Calculated properties

Crystal  Space group  System  Functional  Remark  Result  observed
C₁₆H₆S₆  C2/c, No. 15  at 6 GPa  r2SCAN+D3(BJ)  -  lowest q = 0 optical phonon frequency ν_opt (minus sign if imaginary) 44.56 cm^-1  -
VAlO₃  P6₃/mmc, No. 194  -  r2SCAN  -  net magnetization 0.40 μB/atom  -
NbTiMoCo  P4mm  -  PBEsol+DMFT  -  calculated electronic band gap 0.00 eV  -
rock-salt CdS  Fm-3m  -3% biaxial strain in the (110) plane  HLE17  -  calculated Eg (direct) 2.195 eV  unstrained CdS (greenockite, P63mc): band gap = 2.4 eV
In₂Te  P6₃/mmc, No. 194  -  PBEsol  -  volume 29.7 Å3/atom  -
PF₃  P6₃mc, No. 186  at 4 GPa  HSE06+D3  -  volume 13.7 Å3/atom  -
Y3Sc3C2  C2/m  C2/m order with 61% unlike pairs  PBEsol  -  ΔHf -0.25 eV per atom  -
HfRhPb  Pnma  -  PBEsol  -  ΔHf -0.31 eV per atom  -
CuNiO₂  C2/c, No. 15  -  r2SCAN  -  volume 10.2 Å3/atom  -
ordered MgS₀.₂₅Se₀.₇₅  Pmn2₁, No. 31  -  r2SCAN  -  volume 25.2 Å3/atom  -
Ga₇AlTe₃Se₅  P3m1, No. 156  +1.5% (0001) biaxial strain  rev-vdW-DF2  -  volume 27.6 Å3/atom  -
Cs₂KYBr₆  Fm3̄m, No. 225  +3.6% biaxial (001) strain at constant perpendicular cell length  r2SCAN-L  doubtful  harmonic average of the effective mass of holes over crystal directions 2.363 m_0  -